{"formula": "BaPbS2", "sg": "#166", "case": "-3% uniaxial strain along [11-20], other dimensions held", "xc": "PBEsol", "average nearest-neighbor distance [angstrom]": 2.996, "min. Pb–1NN distance [angstrom]": 2.969, "longest Pb bond length in the first coordination shell [angstrom]": 3.020}
{"formula": "Co2Ni3Si10", "sg": "#71", "case": "+3% uniaxial strain along [100], other dimensions held", "xc": "r²SCAN", "average nearest-neighbor distance [angstrom]": 2.311, "min. Co–1NN distance [angstrom]": 2.292, "longest Co bond length in the first coordination shell [angstrom]": 2.336}
{"formula": "AsFeO3", "sg": "#160", "case": "+6.75% shear strain between [1-100] and [0001]", "xc": "PBE", "average nearest-neighbor distance [angstrom]": 1.865, "min. O–1NN distance [angstrom]": 1.844, "longest O bond length in the first coordination shell [angstrom]": 1.942}
{"formula": "GeSi2O6", "sg": "#5", "case": "+2% uniaxial strain along [001], other dimensions held", "xc": "PBEsol", "average nearest-neighbor distance [angstrom]": 1.640, "min. Ge–1NN distance [angstrom]": 1.743, "longest Ge bond length in the first coordination shell [angstrom]": 1.747}
{"formula": "manganese(II) chloride", "sg": "#12", "case": "+2% uniaxial strain along [100], other dimensions held", "xc": "rev-vdW-DF2", "average nearest-neighbor distance [angstrom]": 2.523, "min. Cl–1NN distance [angstrom]": 2.523, "longest Cl bond length in the first coordination shell [angstrom]": 2.555}
{"formula": "InGa3Sb4", "sg": "#156", "case": "+3% biaxial strain in the (0001) plane, other dimensions held", "xc": "PBEsol", "average nearest-neighbor distance [angstrom]": 2.710, "min. Ga–1NN distance [angstrom]": 2.683, "longest Ga bond length in the first coordination shell [angstrom]": 2.736}
{"formula": "NiCu", "sg": "C2/m", "case": "+3.6% shear strain between [001] and [010]", "xc": "PBE", "average nearest-neighbor distance [angstrom]": 2.468, "min. Cu–1NN distance [angstrom]": 2.474, "longest Cu bond length in the first coordination shell [angstrom]": 2.595}
{"formula": "In2GaAlS5O", "sg": "#8", "case": "-3.6% uniaxial strain along [010], other dimensions held", "xc": "r²SCAN", "average nearest-neighbor distance [angstrom]": 2.250, "min. S–1NN distance [angstrom]": 2.230, "longest S bond length in the first coordination shell [angstrom]": 2.800}
{"formula": "cesium lead chloride", "sg": "#62", "case": "on the lattice of CsPbBr3", "xc": "PBE", "average nearest-neighbor distance [angstrom]": 3.048, "d_avg (Cl site to first-shell neighbours) [angstrom]": 2.985}
{"formula": "CoRhNiAl3", "sg": "#99", "case": "on the lattice of IrRhNiAl3", "xc": "PBEsol", "average nearest-neighbor distance [angstrom]": 2.532, "average distance from the Co site to its 14 nearest neighbors [angstrom]": 2.697}
{"formula": "lutetium niobate", "sg": "#13", "case": "on the lattice of InNbO4", "xc": "PBEsol", "average nearest-neighbor distance [angstrom]": 1.942, "average distance from the Lu site to its 6 nearest neighbors [angstrom]": 2.206}
{"formula": "TiCuW2", "sg": "R3m", "case": "on the lattice of TiCuAl2", "xc": "PBEsol", "average nearest-neighbor distance [angstrom]": 2.670, "average distance from the W site to its 12 nearest neighbors [angstrom]": 2.789}
{"formula": "Ta5Cr3Al2C6", "sg": "#156", "case": "+3% biaxial strain in the (0001) plane, other dimensions held", "xc": "PBE", "average nearest-neighbor distance [angstrom]": 2.258, "min. Cr–1NN distance [angstrom]": 2.116, "longest Cr bond length in the first coordination shell [angstrom]": 2.209}
{"formula": "HPbOCl", "sg": "Pnma", "case": "+6.75% shear strain between [001] and [010]", "xc": "rev-vdW-DF2", "average nearest-neighbor distance [angstrom]": 1.715, "min. Cl–1NN distance [angstrom]": 2.475, "longest Cl bond length in the first coordination shell [angstrom]": 2.807}
{"formula": "Ir4Ni4Ge3Si5", "sg": "Pm", "case": "+3.6% shear strain between [100] and [001]", "xc": "PBEsol", "average nearest-neighbor distance [angstrom]": 2.353, "min. Ni–1NN distance [angstrom]": 2.278, "longest Ni bond length in the first coordination shell [angstrom]": 2.967}
{"formula": "TaNb4N5", "sg": "#187", "case": "+2.4% biaxial strain in the (11-20) plane, other dimensions held", "xc": "r²SCAN", "average nearest-neighbor distance [angstrom]": 2.257, "min. Ta–1NN distance [angstrom]": 2.252, "longest Ta bond length in the first coordination shell [angstrom]": 2.277}
{"formula": "palladium disulfide", "sg": "#61", "case": "-3% uniaxial strain along [001], other dimensions held", "xc": "PBE+D3(BJ)", "remark": "doubtful: the k-mesh, or the interpolation on it, may be too coarse", "average nearest-neighbor distance [angstrom]": 2.166, "min. S–1NN distance [angstrom]": 2.078}
{"formula": "TaWSe4", "case": "2D sheet", "xc": "PBE", "average nearest-neighbor distance [angstrom]": 2.567, "distance between the outermost atomic planes [angstrom]": 3.389, "a-axis lattice constant [angstrom]": 3.405, "lattice parameter b [angstrom]": 5.904, "average distance from the Se site to its 3 nearest neighbors [angstrom]": 2.580}
{"formula": "CsW3Cl9", "sg": "#147", "case": "+1.6% biaxial strain in the (0001) plane, other dimensions held", "xc": "r²SCAN", "average nearest-neighbor distance [angstrom]": 2.517, "min. Cs–1NN distance [angstrom]": 3.536, "longest Cs bond length in the first coordination shell [angstrom]": 3.536}
{"formula": "yttrium sesquichloride", "sg": "#12", "case": "+3.6% biaxial strain in the (001) plane, other dimensions held", "xc": "PBE", "average nearest-neighbor distance [angstrom]": 2.749, "min. Cl–1NN distance [angstrom]": 2.711, "longest Cl bond length in the first coordination shell [angstrom]": 2.848}
{"formula": "TaHf2NbGe4", "sg": "Pmmm", "case": "+2.4% biaxial strain in the (001) plane, other dimensions held", "xc": "PBEsol", "average nearest-neighbor distance [angstrom]": 2.692, "min. Ge–1NN distance [angstrom]": 2.672, "longest Ge bond length in the first coordination shell [angstrom]": 3.158}
{"formula": "Hg2SSe", "sg": "#160", "case": "on the lattice of Cd2SSe", "xc": "PBE", "average nearest-neighbor distance [angstrom]": 2.597, "average distance from the Hg site to its 4 nearest neighbors [angstrom]": 2.628}
{"formula": "Al3PAs2", "sg": "#156", "case": "+3% shear strain between [11-20] and [0001]", "xc": "PBE", "average nearest-neighbor distance [angstrom]": 2.425, "min. Al–1NN distance [angstrom]": 2.387, "longest Al bond length in the first coordination shell [angstrom]": 2.480}
{"formula": "Ni3Cu3Sn2", "sg": "Pm", "case": "+1.5% shear strain between [010] and [001]", "xc": "PBEsol", "average nearest-neighbor distance [angstrom]": 2.555, "min. Sn–1NN distance [angstrom]": 2.603, "longest Sn bond length in the first coordination shell [angstrom]": 2.734}